Computed values

Within HISS, a Si vacancy near the SiO$_2$/Si(111) interface (4.9 Å into the Si from interface 1, at a site bonded to 4 Si) (remark: one site in one model; a nearby site is lower; a lower state of another sort isn't counted; the same calculation in HSE06 missed its lab check) is found to have a transition level above valence band of Si (+1/0) of 0.26 eV and a transition level above valence band of Si (0/-1) of 0.97 eV.